DFT results

When Al2 Fe1 Ni1 S5 (space group Cm) is calculated with r2SCAN+rVV10, the largest atomic moment is 3.26 μB, the magnetisation is 0.00 T and the lead of parallel spins over the best other order is -133 meV per magnetic atom.
When As1 Cs1 K2 (space group Fm-3m) is calculated with r2SCAN+rVV10, the formation energy is -0.48 eV per atom.
When Ni2 Si1 Ta1 (space group Imm2) is calculated with DFT (r2SCAN), the magnetic moment is 0.00 μB per atom.
When In1 Mo2 N3 (space group P-6m2) is calculated with DFT (r2SCAN), the formation energy is -0.46 eV per atom.
We ran DFT (r2SCAN) on Bi3ZrIr4O14 (space group R-3m) and found that its magnetic moment is 0.00 μB per atom.
When Cu5 In1 Te4 (space group P1) is calculated with r2SCAN+rVV10, the density is 6.71 g/cm³, the energy above competing phases is 67 meV/atom and the cohesive energy is 3.44 eV/atom.
We ran DFT (r2SCAN) on MnFe3B5 (space group Cmcm) and found that its density is 6.40 g/cm³, its energy above competing phases is 33 meV/atom, its cohesive energy is 5.62 eV/atom and its states at Fermi level is 0.31 per eV per atom.
We ran r2SCAN+U on Ca1 Mn1 O4 Se1 (space group P-1) and found that its volume is 14.6 Å³ per atom.
We ran hybrid DFT (HSE06) on Zn2(SeO3)(SeO4) (space group P1) and found that its computed band gap is 5.02 eV.
We ran DFT (r2SCAN) on Al3 Co1 Ni1 (space group P-4c2) (remark: the magnetic order is undecided) and found that its largest atomic moment is 0.39 μB, its magnetisation is 0.05 T, its size of the spin polarisation at Fermi level is 24 % and its lead of parallel spins over the best other order is 2.8 meV per magnetic atom.
We ran DFT-PBEsol on HoVO4 (space group I41/a) (remark: 4f moments left out) and found that its magnetic moment is 0.00 μB per atom.
When Al2 Co1 Mn1 (space group I4/mmm) (double counting: fixed, kelvin: 600) is calculated with r2SCAN+DMFT at 600 K with a fixed double counting, paramagnetic, the paramagnet's gap by DMFT is 0.0 eV and the largest instantaneous local moment along one axis by DMFT is 2.33 μB.
We ran DFT (r2SCAN) on a (0001)-oriented Ir1 O12 Tl6 surface (space group R-3) and found that its work function is 6.17 eV.
When Al1 La1 Mn1 O4 (space group P3) is calculated with r2SCAN+U, the volume is 11.8 Å³ per atom.
When Mn2 Os1 Tc1 (space group Pmm2) (spin polarisation off) is calculated with DFT (r2SCAN), the volume is 12.3 Å³ per atom.
We ran DFT (r2SCAN) on Co7 Ge1 (space group Pm-3) and found that its magnetic moment is 1.57 μB per atom.